* Ge3 Te8 Ti1 (P2): DFT-PBEsol (remark: doubtful: the cell and its end members may not have kept one structure) energy relative to the composition-weighted average of GeTe₂ and TiTe₂ in their Pbcn forms 19.91 meV atom⁻¹